{"formula": "Mo monomer on Fe(110)", "xc": "RPBE", "remark": "the same calculation in r2SCAN+rVV10 missed its lab check on metal adatoms; functionals disagree on its spin", "adatom binding energy relative to the free atom (negative = bound) [eV]": -4.561}
{"formula": "gas-phase ion-pair formation e⁻ + CoCp(CO)(NH3) → CoCp(NH3)⁻ (as loosely held pieces) + CO⁺ + e⁻", "xc": "PBE0-D3(BJ)//ωB97X-D3(BJ)", "remark": "not checked against measurements; the double hybrid and the other functionals disagree; a ground state's spin is unsure; a structure keeps a stray imaginary mode", "thermochemical threshold Eth(0 K) [eV]": 15.69}
{"formula": "bare cubic TaN(100), distorted", "case": "reaction Mo(CO)6 → Mo(CO)5* + CO*, 1.54 nm² cell", "xc": "optB88-vdW//r²SCAN+rVV10", "remark": "r2SCAN+rVV10 missed its lab check on barriers; a structure isn't fully relaxed; its electronic state is in doubt; the ideal slab's distortion is peculiar to this cell; the saddle may be that of another motion", "ETS − EIS, with the adsorbed state as initial state (IS) [eV]": 0.50, "apparent activation energy relative to the separated reactants [eV]": -2.52}
{"formula": "rutile germanium dioxide", "case": "substitutional Al on the Ge site", "xc": "HSE06", "remark": "a further charge may be stable; not checked against measurements", "maximum stable charge state [e]": 0.00, "lowest stable charge state [e]": -1}
{"formula": "AlCpI adsorbed on Al/Sc-terminated Al3Sc(111)", "xc": "rev-vdW-DF2", "minimum Al-Al bond length between adsorbate and surface [Å]": 2.74, "nearest surface Sc distance from adsorbate Al [Å]": 2.99, "nearest surface Sc distance from adsorbate I [Å]": 2.98, "nearest surface Al distance from adsorbate I [Å]": 3.07, "largest Al-C bond length inside the adsorbate [Å]": 2.41, "d_max(C-C) within the adsorbate [Å]": 1.44}
{"formula": "a 5-atom Ru cluster on bare TiN(111), ending in Ti", "case": "unreacted with the surface", "xc": "GGA-PBEsol", "remark": "the same calculation in r2SCAN+rVV10 missed its lab check; includes a change of the slab's own moment; a much lower form may have been missed; a larger cell may hold a lower, longer shape; the slab's magnetism may be an artefact; the heaped form may be barely stable, or a saddle", "energy of the heaped or upright form less the flat-lying form [eV]": 5.37}
{"formula": "elementary step Si2H6* + * → SiH3SiH2* + H* on tetragonal WSi2(112) with Si termination", "xc": "rev-vdW-DF2", "remark": "not checked against measurements", "ΔE_rxn (species adsorbed separately) [eV]": -1.25}
{"formula": "gas-phase reaction Zr(NMe2)3(Me-amd) → Zr(NMe2)3 + Me-amd", "case": "Me-amd: N,N'-dimethylacetamidinato", "xc": "r²SCAN-D4//PBE0-D3(BJ)", "remark": "not checked against measurements", "bond dissociation energy at 298 K (as an enthalpy) [kJ/mol]": 414.4}
{"formula": "rhodium aluminide (RhAl)", "sg": "Pm-3m", "case": "freestanding nanowire (growth direction [111], diameter 1.33 nm), 54 atoms per repeat, as Al27Rh27", "xc": "r²SCAN", "remark": "not checked against measurements", "energy per atom relative to the bulk crystal at 0 K [eV per atom]": 0.574, "excess energy per unit nominal surface area at 0 K [J/m2]": 2.31}
{"formula": "gas-phase ion-pair formation e⁻ + MoO2Cl(NMe2) → MoO2(NMe2)⁺ + Cl⁻ + e⁻", "xc": "B2GP-PLYP-D3(BJ)//ωB97X-D3(BJ)", "remark": "not checked against measurements", "thermochemical threshold Eth(0 K) [eV]": 8.66}
{"formula": "beryllium–germanium neutral-atom pair in isolation", "case": "lowest electronic state found, relative to the separate atoms", "xc": "scalar-relativistic CCSD(T)", "remark": "not checked against measurements; less sure, as one determinant describes the pair poorly", "interaction potential at an internuclear distance of 2 Å [eV]": -0.984}
{"formula": "clean (111) surface of copper in comparison with amorphous SiO2 bearing 4.1 OH per square nanometer", "case": "initial uptake of bis(cyclopentadienyl)dimethylhafnium after the inhibitor (dimethylamino)trimethylsilane (100 Pa; a full layer wherever it stays), precursor at 10 Pa", "xc": "transition-state theory on optB88-vdW//r²SCAN+rVV10 (no better than guessing on published processes)", "remark": "r2SCAN+rVV10 missed its lab check on sticking probabilities; first steps on ideal surfaces, not a film's selectivity; one patch of a glass that a learned potential made; the limits are for a further step that takes 1 s or no time; the slab has a lower form; this approach missed its lab check on selectivity; uptake on Cu(111) may be too high; uptake on SiO2 is rough", "lower limit of log_10[R_uptake(Cu(111))/R_uptake(SiO2)] at 150 °C": 15.4, "lower limit of log_10[R_uptake(Cu(111))/R_uptake(SiO2)] at 250 °C": 12.3, "orders of magnitude by which uptake on Cu(111) is faster than on SiO2 at 150 °C, upper limit": 21.2, "orders of magnitude by which uptake on Cu(111) is faster than on SiO2 at 250 °C, upper limit": 17.1}
{"formula": "HfSiO4 glass", "case": "reaction Si-O + H2 → Si-H + H-O of one molecule with one Si-O bond, at one 1.62 Å bond picked for a low transition state, with the attacked Si bonded to 4 O, and the leaving O to 1 Si and 2 Hf at angles of 98° and 155° to the bond", "xc": "r²SCAN+rVV10", "remark": "not checked against measurements; a learned potential made the glass; the search is unsure in glasses with a metal", "ΔE(free molecule + empty glass → pre-reaction complex) [eV]": 0.18}
{"formula": "the reaction Ru(dmpd)* → Ru* + dmpd* on Ru(0001)", "case": "dmpd: 2,4-dimethylpentadienyl", "xc": "r²SCAN+rVV10//rev-vdW-DF2", "remark": "this method puts whole depositions too far uphill", "ΔE_rxn (species adsorbed separately) [eV]": -0.37}
{"formula": "the gas-phase dissociation W(CO)4(N2)⁻ → W(CO)4⁻ + N2", "xc": "ωB97M-V//ωB97X-D3(BJ)", "remark": "not checked against measurements", "ΔE of dissociation at 0 K [eV]": 0.97}
{"formula": "amorphous In-Ga-Zn oxide (In:Ga:Zn = 2:1:2)", "case": "O atom (of a hydroxyl; neighbours Zn at 2.11 Å (which has 4 O), In at 2.28 Å (5 O), In at 2.48 Å (5 O); H at 0.982 Å; 0.98 Å from the defect) at interstitial H (charge +1; as a hydroxyl; nearest metals In at 2.5 Å, Zn at 2.7 Å, In at 2.8 Å, Ga at 2.9 Å and In at 3.1 Å)", "xc": "r²SCAN with a full core hole", "remark": "such values missed their lab check; a learned potential made the glass", "O K-edge XANES onset shift (same atom, with defect minus without) [eV]": 1.63, "O K-edge XAS spectral centroid relative to that of the same atom in the absence of the defect [eV]": 0.88}